compound; case; theory; remark; total electron-impact ionization cross section at 12 eV [Å²]; total electron-impact ionization cross section at 15 eV [Å²]; total electron-impact ionization cross section at 20 eV [Å²]; total electron-impact ionization cross section at 30 eV [Å²]; total electron-impact ionization cross section at 50 eV [Å²]; total electron-impact ionization cross section at 70 eV [Å²]
gaseous FeO2; name: iron dioxide; binary-encounter-Bethe (BEB) theory on G0W0 levels//ωB97X-D3(BJ); "not checked against measurements; a ground state's spin is unsure"; 0.104; 0.794; 2.13; 4.00; 5.87; 6.56
gaseous AlHMe2; name: hydridodimethylaluminium (DMAH); binary-encounter-Bethe (BEB) theory on G0W0 levels//ωB97X-D3(BJ); not checked against measurements; 0.418; 1.61; 4.28; 7.69; 10.0; 10.3
gaseous B(CH2SiMe3)Cl2; name: dichloro(trimethylsilylmethyl)borane; binary-encounter-Bethe (BEB) theory on G0W0 levels//ωB97X-D3(BJ); not checked against measurements; 0.428; 2.95; 8.95; 17.2; 23.4; 24.4
gaseous NH2Cl; name: chloroamine; binary-encounter-Bethe (BEB) theory on G0W0 levels//ωB97X-D3(BJ); not checked against measurements; 0.174; 0.863; 2.20; 4.16; 5.83; 6.19